Simulation summary

Crystal & Space group & Theory & Elastic constant C33 [GPa] & Elastic constant C44 [GPa] & Poisson's ratio (Hill average) \\
\hline
Sc2SeTe2 & R-3m & LDA & 66.06 & 22.58 & 0.221 \\